First-principles data

Calculations on BaPtZn3 (space group Cmc21) with vdW-DF-C09 yield a density of states N(E) averaged over approximately EF ± 0.2 eV of 0.530 states/eV per atom.
Calculations on PtCoSe4 (space group No. 10) with rVV10 yield a density of states N(E) averaged over approximately EF ± 0.2 eV of 0.379 states/eV per atom, a VRH shear modulus G of 30.78 GPa, an E_VRH of 79.26 GPa and a ν_VRH of 0.287.
With PBEsol, we obtain for a (010)-oriented surface of Bi2SnBa (space group No. 63) (12.3 Å thick layer) a density of states N(E) averaged over approximately EF ± 0.2 eV of 0.397 states/eV per atom.
With r²SCAN+SOC, we obtain for a (001)-oriented surface of TaZr4N4 (space group No. 87) (4.6 Å thick layer) a density of states N(E) averaged over approximately EF ± 0.2 eV of 0.442 states/eV per atom.
Calculations on the (101) surface of Nb5Al3 (space group I4/mcm) (11.3 Å film) with vdW-DF3-opt2 yield a density of states N(E) averaged over approximately EF ± 0.2 eV of 0.923 states/eV per atom.
Calculations on a (110)-oriented surface of Pt2MoSiGe2 (space group No. 26) (9.9 Å thick layer) with r²SCAN+rVV10+SOC yield a density of states N(E) averaged over approximately EF ± 0.2 eV of 0.404 states/eV per atom.
Calculations on the (101) surface of Ba5Ca (space group P4/mmm) (13.7 Å film) with PBEsol yield a density of states N(E) averaged over approximately EF ± 0.2 eV of 1.589 states/eV per atom.
With TM, we obtain for a (311)-oriented surface of L12 Pd3Fe (6.9 Å thick layer) a density of states N(E) averaged over approximately EF ± 0.2 eV of 0.792 states/eV per atom, a spin polarization near the Fermi level of -44.68 % and a max. atomic spin moment ms of 3.344 Bohr magnetons.
Calculations on a (0001)-oriented surface of Pd3Pt2Y (space group No. 166) (21.1 Å thick layer) with r²SCAN+SOC yield a density of states N(E) averaged over approximately EF ± 0.2 eV of 0.675 states/eV per atom.
Calculations on AmOCl (space group No. 129) with r²SCAN (remark: doubtful) yield a density of states N(E) averaged over approximately EF ± 0.2 eV of 0.689 states/eV per atom and a spin polarization near the Fermi level of 100 %.
With PBEsol, we obtain for a (11-20)-oriented surface of Ga2Cu2ScCa (space group No. 164) (4.3 Å thick layer) a density of states N(E) averaged over approximately EF ± 0.2 eV of 0.680 states/eV per atom.
With LDA+SOC, we obtain for a (11-20) slab of BaGeAs (~9 Å thick, outermost As replaced by P) a density of states N(E) averaged over approximately EF ± 0.2 eV of 0.346 states/eV per atom.
Calculations on the (100) surface of SrMnRhGe2 (space group I-4m2) (4.1 Å film) with r²SCAN yield a density of states N(E) averaged over approximately EF ± 0.2 eV of 0.634 states/eV per atom, a spin polarization near the Fermi level of 1.01 % and a max. atomic spin moment ms of 3.925 Bohr magnetons.
With r²SCAN, we obtain for a (10-10)-oriented surface of Ru3Sc3BP2 (space group No. 189) (11.3 Å thick layer) a density of states N(E) averaged over approximately EF ± 0.2 eV of 0.429 states/eV per atom.
Calculations on a (001)-oriented surface of NiHf2C (space group No. 63) (10.1 Å thick layer) with PBEsol yield a density of states N(E) averaged over approximately EF ± 0.2 eV of 0.642 states/eV per atom.
Calculations on the (100) surface of AgSn5Sb4 (space group I4/mmm) (12.0 Å film) with HSE06 yield a density of states N(E) averaged over approximately EF ± 0.2 eV of 0.320 states/eV per atom.
Calculations on the (110) surface of Ti3Nb2Ru5 (space group P2/m) (11.2 Å film) with HISS yield a density of states N(E) averaged over approximately EF ± 0.2 eV of 0.393 states/eV per atom.
With r²SCAN, we obtain for a (110)-oriented surface of L21 InAu2Ho (4.9 Å thick layer) (remark: doubtful: the cells may be in different spin or electronic states, so their differences needn't come from the stated change) a density of states N(E) averaged over approximately EF ± 0.2 eV of 0.982 states/eV per atom, a spin polarization near the Fermi level of -59.20 % and a max. atomic spin moment ms of 3.497 Bohr magnetons.
With LDA, we obtain for GaRhVTi (space group No. 216) a density of states N(E) averaged over approximately EF ± 0.2 eV of 0.341 states/eV per atom, a mean carrier speed at the Fermi energy of 2.091 10⁵ m/s, a spin polarization near the Fermi level of -58.90 % and a max. atomic spin moment ms of 2.015 Bohr magnetons.
With MVS, we obtain for SrIr2In2 (space group I4/mmm) a density of states N(E) averaged over approximately EF ± 0.2 eV of 0.396 states/eV per atom.
Calculations on a (11-20)-oriented surface of ZrYB4 (space group No. 191) (4.8 Å thick layer) with HSEsol yield a density of states N(E) averaged over approximately EF ± 0.2 eV of 0.206 states/eV per atom.
Calculations on the (110) surface of MgNbCo2 (space group P4/mmm) (8.6 Å film) with mBEEF yield a density of states N(E) averaged over approximately EF ± 0.2 eV of 0.676 states/eV per atom, a spin polarization near the Fermi level of -10.78 % and a max. atomic spin moment ms of 1.189 Bohr magnetons.
Calculations on a (110)-oriented surface of InZnPt (space group No. 216) (10.9 Å thick layer) with TM (remark: doubtful: the k-mesh, or the interpolation on it, may be too coarse) yield a density of states N(E) averaged over approximately EF ± 0.2 eV of 0.452 states/eV per atom.
With optB86b-vdW, we obtain for a (0001)-oriented surface of Cu3Ti (space group No. 194) (8.3 Å thick layer) a density of states N(E) averaged over approximately EF ± 0.2 eV of 1.201 states/eV per atom.